Simulation summary

Q: What does PBEsol+DMFT at 600 K, paramagnetic give for Br2Fe2O5Sr3 (I4/mmm, tetragonal)?
A: The largest instantaneous local moment along one axis by DMFT is 4.67 μB, the paramagnet's largest lasting local moment along one axis by DMFT is 4.6 μB and the gap of the paramagnet by DMFT is 2.6 eV.

Q: What does DFT-r2SCAN give for N2NaRe (R-3m, rhombohedral)?
A: The density is 9.15 g/cm³, the energy above competing phases is 307 meV/atom, the cohesive energy is 4.73 eV/atom and the states at Fermi level is 0.40 per eV per atom.

Task: estimate the DFT-r2SCAN result for Br2Rb4Te (R-3m, rhombohedral).
Answer: volume 53 Å³/atom

Q: What does DFT-r2SCAN give for As2CuMnSr (I-4m2, tetragonal)?
A: The density is 5.74 g/cm³, the energy above competing phases is 13 meV/atom, the cohesive energy is 3.69 eV/atom and the states at Fermi level is 0.22 per eV per atom.

Task: estimate the DFT-PBE result for Mg3N4U (I4/mmm, tetragonal).
Answer: density 6.55 g/cm³, energy above competing phases -138 meV/atom and cohesive energy 5.08 eV/atom

Task: estimate the DFT-r2SCAN result for Co3MnN (Pm-3m, cubic).
Answer: lead of parallel spins over the best other order 214 meV per magnetic atom

Task: estimate the DFT-r2SCAN result for CrMnReV (P4/nmm, tetragonal) (no spin).
Answer: volume 12 Å³/atom

Q: What does PBE linear response, Monte Carlo give for AlHMnNi6 (F-43m, cubic) (transition: Curie)?
A: The Curie temperature by linear response is 456 K.

Q: What does DFT-r2SCAN give for B4HfSc (P6/mmm, hexagonal)?
A: The calculated band gap is 0.0 eV.

Q: What does r2SCAN+rVV10 give for CsLiMn2P2 (P4/nmm, tetragonal)?
A: The volume is 21 Å³/atom.

Task: estimate the DFT-PBEsol result for Nb7O11Si2 (P-3m1, trigonal).
Answer: volume 11 Å³/atom

In experiments on La2O3 (P-3m1), the density is 6500 kg/m³, or 6.5 g/cm³ and the cohesive energy is 7.052 eV per atom (heats of formation).
Q: What does r2SCAN+rVV10 give for hexagonal La2O3 (P-3m1, trigonal)?
A: The density is 6.66 g/cm³, the energy above competing phases is -453 meV/atom and the cohesive energy is 7.14 eV/atom.